Simulation summary

Within rev-vdW-DF2, SnSi4C in P3m1 (+1.6% biaxial strain in the (0001) plane) is found to have a D(E) averaged from about 0.2 eV below to about 0.2 eV above EF of 0.161 states/eV per atom.